{"compound": "mercury(I) bromide", "space_group": "I4/mmm", "system": "in the HgCl lattice", "method": "evGW@r²SCAN", "calculated band gap [eV]": 3.5}